Calculated properties

AlNbB (Cmcm, No. 63) was studied in r²SCAN, where its L* equals 73, its CIE a* equals -2, its color parameter b* equals -5 and its CIELAB chroma C* equals 5.

RhVSb (F-43m, No. 216) was studied in r²SCAN (remark: metallic, and in good metals electrons carry most of the heat), where its K/μ equals 3.14, its longitudinal speed of sound equals 5.00 km/s, its shear wave velocity equals 2.37 km/s, its mean sound speed equals 2.66 km/s, its TD equals 299 K and its κL,min equals 0.77 W m-1 K-1.

Within r²SCAN+U shifted to the HSE06 gap, Bi4Mn3ScO12 (C2) is found to have a theoretical energy difference ΔE (absorption onset minus band gap) of 0.15 eV, a direct absorption onset at α = 10 μm⁻¹ of 2.42 eV, a direct optical absorption coefficient α at λ = 589 nm of 0.00 per μm and an ideal solar conversion efficiency of a 0.5 micron thick PV cell without phonon-assisted absorption of 13.7 %.

Ga12IrSc4 (Im-3m, No. 229) was studied in r²SCAN, where its shear modulus of elasticity equals 55.8 GPa, its E-modulus equals 141 GPa, its ν equals 0.26, its density equals 6.97 g/cm3, its hydrostatic bulk modulus equals 98.8 GPa and its universal anisotropy factor AU equals 0.04.

Rh3Sr3P (C2/m, No. 12) was studied in r²SCAN, where its real part of the relative permittivity at 633 nm equals 3.6 and its imaginary part of the relative permittivity at 633 nm equals 15.

Within r²SCAN+rVV10, Sn2SbAs (R3m) is found to have an interband ε2 at 0.5 eV of 64, an interband ε2 at 0.75 eV of 78, an interband ε2 at 1 eV of 63, an interband ε2 at 1.25 eV of 60, an interband ε2 at 1.5 eV of 48 and an interband ε2 at 2 eV of 35.

Within r²SCAN+rVV10, PtC10N2H8Cl4 (P-1) is found to have a per-atom electron population of the occupied N(2p) states of 3.4, a nitrogen 2p band centre (filled states only, valence band top at zero) of -6.15 eV, a per-atom electron population of the occupied H(1s) states of 0.7, a hydrogen 1s band centre (filled states only, valence band top at zero) of -6.67 eV, a per-atom electron population of the occupied Pt(5d) states of 8.5 and a platinum 5d band centre (filled states only, valence band top at zero) of -1.77 eV.

Within r²SCAN, Ag2Mg2Y (P-3m1, No. 164) is found to have a Vzz(Y) of 12.7 ×10²¹ V/m², an asymmetry parameter η of the Y EFG tensor of 0.00, a Vzz(Mg) of -1.58 ×10²¹ V/m², an asymmetry parameter η of the Mg EFG tensor of 0.00, a modulus of the magnesium nuclear quadrupole coupling e²Qq/h of 7.58 MHz and a Mg NQR frequency ν_NQR (highest line) of 2.27 MHz.

Within r²SCAN, SnCr2Ag2S6 (C2/m, No. 12) is found to have an electron DOS effective mass of 4.8 m₀, a 300 K effective density of conduction-band states NC of 2.6e+20 cm⁻³, a separation between the lowest conduction band and the next one of the same spin of 0.02 eV, an effective mass (holes) of 1.5 m₀, a hole density-of-states effective mass of 1.8 m₀ and a NV (300 K) of 6.2e+19 cm⁻³.

Al2CuIrNi2Ti2 (P-4m2, No. 115) was studied in r²SCAN, where its shortest Cu–Al bond length equals 2.56 Å, its shortest Ni–Al bond length equals 2.56 Å, its shortest Ti–Ni bond length equals 2.57 Å and its shortest Ti–Ir bond length equals 2.59 Å.

SnRuCoSc (F-43m, No. 216) was studied in r²SCAN, where its per-atom electron population of the occupied Sc(3d) states equals 1.9, its DOS-weighted average of E − EF over occupied Sc 3d states equals -2.60 eV, its per-atom electron population of the occupied Co(3d) states equals 7.9, its DOS-weighted average of E − EF over occupied Co 3d states equals -2.17 eV, its per-atom electron population of the occupied Ru(4d) states equals 7.6 and its DOS-weighted average of E − EF over occupied Ru 4d states equals -2.51 eV.

MgBaSbF (P4/nmm, No. 129) was studied in r²SCAN+rVV10 shifted to the HSE06 gap, where its theoretical energy difference ΔE (absorption onset minus band gap) equals 0.99 eV, its direct absorption onset at α = 10 μm⁻¹ equals 3.17 eV, its direct optical absorption coefficient α at λ = 589 nm equals 0.020 per μm and its ideal solar conversion efficiency of a 0.5 micron thick PV cell without phonon-assisted absorption equals 7.0 %.